r2SCAN+rVV10 gives tetragonal BaSi2As2 [P4_2mc] a total magnetic moment per atom of 0.00 μ_B/atom.

DFT-r2SCAN gives tetragonal Mn2FeSi [I-4m2] a total magnetic moment per atom of 0.31 μ_B/atom.

DFT-r2SCAN gives monoclinic ytterbium niobate a total magnetic moment per atom of 0.17 μ_B/atom.

DFT-HSE06 predicts that orthorhombic NeSrTa2O6 [Amm2] has a total magnetic moment per atom of 0.00 μ_B/atom.